Simulation summary

crystal, symmetry, case, theory, remark, index of refraction at λ = 589 nm (if hν is below the direct bandgap), birefringence Δn at 589 nm for a photon energy below the direct gap
PbFCl-type calcium bromide fluoride, P4/nmm, "gap: HSE06, wavelength: 589, thickness: 500", "r2SCAN with independent particles and HSE06's gap, at 589 nm", -, 1.79, 0.065
monoclinic Cs2 Ge3 Hf3 O16 Rb1 Sb1, Cm, "gap: HSE06, wavelength: 589, thickness: 500", "r2SCAN with independent particles and HSE06's gap, at 589 nm", -, 1.64, 0.009
Rb4NaLu3Ta2O12, P21212, "gap: HSE06, wavelength: 589, thickness: 500", "r2SCAN with independent particles and HSE06's gap, at 589 nm", -, 1.84, 0.073
Mo4SiO8, F-43m, "gap: own, wavelength: 589, thickness: 500", "r2SCAN with independent particles and r2SCANh's gap, at 589 nm", -, 4.04, 0.000
orthorhombic CaTi₂O₅ (calcium titanium oxide), Pbam, "gap: own, wavelength: 589, thickness: 500", "r2SCAN with independent particles and r2SCANh's gap, at 589 nm", -, 2.22, 0.199
monoclinic Mg3 Se2 Te2, P2₁/c, "gap: HSE06, wavelength: 589, thickness: 500", "r2SCAN with independent particles and HSE06's gap, at 589 nm", -, 2.58, 0.212
CuBe4N3, R-3m, "gap: HSE06, wavelength: 589, thickness: 500", "r2SCAN+rVV10 with independent particles and HSE06's gap, at 589 nm", -, 2.91, 0.468
trigonal RbErMgBr₆ (rubidium erbium magnesium bromide), P312, "gap: HSE06, wavelength: 589, thickness: 500", "r2SCAN+rVV10 with independent particles and HSE06's gap, at 589 nm", 4f levels left out, 1.74, 0.011
triclinic As9 Cl26 Sb1, P1, "gap: HSE06, wavelength: 589, thickness: 500", "r2SCAN with independent particles and HSE06's gap, at 589 nm", -, 2.18, 0.619